[OFR2] ordered GaP0.625As0.375 (space group P3m1, #156), point defect Zn_{Ga} (site 2 of 8), site fraction 1/24 (remark: doubtful: it includes the strain energy of another functional's geometry): substitution energy = 0.79 eV
[HSE06] CoPtCu4(10-10) (space group P-3m1, #164), d_slab = 4.5 Å: net moment = 0.30 μB/atom
[SevenNet-l3i5 (machine-learned potential)] CoNi2Zn (space group R-3m, #166): energy of formation = -0.07 eV/atom
[HSE06] ZrCuSn (space group P31m, #157), neutral point defect Zr_{Sn} (6-fold site), 27-atom supercell, elemental reference states (remark: doubtful: it includes the strain energy of another functional's geometry): defect formation energy = 2.44 eV
[r²SCAN+SOC] RhZn15 (space group P312, #149), neutral point defect V_{Zn} (site 2 of 5), 48-atom cell, Rh-rich growth conditions (remark: doubtful: it includes the strain energy of another functional's geometry): defect formation energy = 0.08 eV
[PBEsol] MgBeHg6S8 (space group F-43m, #216): mean electron mass = 0.06 m_e
[HSEsol] Ir4Cu (space group I4/m), (101) surface, 12.8 Å film: work function = 4.94 eV
[HSE06] Ca2Ru3CoB4 (space group P-4m2, #115), point defect Cu_{Ru} (site 3 of 3), site fraction 1/12: density of states within about 0.4 eV of the Fermi level = 0.307 states/eV per atom
[r²SCAN+rVV10] Ge2SnF8 (space group C2/m, #12), 2D form, 3 layers thick: mean electron mass = 1.08 m_e
[vdW-DF3-opt1] antiperovskite Ca3SnO: computed gap between filled and empty levels = 0.000 eV
[r²SCAN+D4+SOC] beta-tellurium monoiodide, neutral point defect I_{Te} (3-fold site), 24-atom cell, I-rich growth conditions (remark: doubtful: it includes the strain energy of another functional's geometry): defect formation energy = 0.35 eV
[PBEsol] Mn3WO6 (space group R3), Ag substituting for Mn (site 2 of 3), 1 in 12: net spin moment of the cell = 16 μB, largest spin moment on one atom = 4.042 μB